copper nickel germanide Cu₂NiGe (I4/mmm, #139) by r²SCAN (remark: metallic, and in good metals electrons carry most of the heat) → bulk/shear modulus ratio 3.39, longitudinal sound velocity 5.06 km/s, speed of sound (transverse waves) 2.33 km/s, average sound velocity 2.62 km/s, Debye temperature θ_D 343 K, minimum lattice thermal conductivity 1.0 W/m·K
NaAgV2O4F4 (P2/c) by r²SCAN → stiffness matrix element C46 7.9 GPa
GaCsS₂-mC16 by r²SCAN+rVV10 → shear modulus G 9.1 GPa, modulus of elasticity in tension 23.5 GPa, Poisson's ratio σ 0.29, ρ_calc 3.67 g/cm³, bulk modulus B 17.2 GPa, A_U 3.1
KHF (C2/m) by r²SCAN+rVV10 → E_above_hull 50 meV per atom, cohesive energy per atom 3.31 eV atom⁻¹, ρ_calc 1.95 g/cm³